Simulation summary

| compound | space group | theory | result |
|---|---|---|---|
| LiTlCeBr6 (lithium thallium cerium bromide) | P-31c, #163 | r2SCAN + spin-orbit coupling | hole-band spin splitting 0.00 meV; linear-in-k valence-band spin-splitting parameter 0.00 eV Å; conduction-electron spin splitting 0.00 meV; spin-splitting strength α in the conduction band 0.00 eV Å |
| RhPtSn2 intermetallic | Pmc2_1, #26 | DFT-r2SCAN | average net Bader charge per Rh atom -0.68 e; average net Bader charge per Pt atom -0.90 e; average net Bader charge per Sn atom 0.79 e |
| Y2MnFe intermetallic | R3m, #160 | r2SCAN+rVV10 | 4d-projected local density of states at the Fermi level per eV per yttrium atom 0.76; 3d-projected local density of states at the Fermi level per eV per manganese atom 0.64; 3d-projected local density of states at the Fermi level per eV per iron atom 0.43 |
| trizinc tellurate | R-3, #148 | DFT-r2SCAN | conduction-band density-of-states effective mass 0.28 m_0; conduction band effective density of states Nc at room temperature 3.7e+18 cm⁻³; energy separation to the next conduction band 2.58 eV; valence-band hole effective mass 2.7 m_0; mh* (DOS) 7.6 m_0; 300 K effective density of valence-band states NV 5.3e+20 cm⁻³ |
| CsCdAsS3 | P2_1/c, #14 | DFT-HSE06 | calculated E_gap 3.53 eV |
| Hf5Sb3 (hafnium antimonide) | Pnma, #62 | DFT-r2SCAN | Hf 5d orbital occupancy per atom 3.2; DOS-weighted average of E − EF over occupied Hf 5d states -2.35 eV; Sb 5s orbital occupancy per atom 1.4; DOS-weighted average of E − EF over occupied Sb 5s states -10.74 eV; Sb 5p orbital occupancy per atom 3.6; DOS-weighted average of E − EF over occupied Sb 5p states -4.14 eV |
| Sr2Zn2O2TeS | P3m1, #156 | DFT-r2SCAN | zz component of the Te electric-field-gradient tensor in its principal axis system 1.16 ×10²¹ V/m²; Te-site field-gradient asymmetry parameter 0.00; zz component of the S electric-field-gradient tensor in its principal axis system -7.35 ×10²¹ V/m²; S-site field-gradient asymmetry parameter 0.00; magnitude of e²qQ/h at the S site 12.3 MHz; highest ν_NQR(S) 6.17 MHz |
| Rb3Pa3TiS8 (rubidium protactinium titanium sulfide) | R-3m, #166 | r2SCAN+rVV10 | volume per atom 28.0 A^3/atom |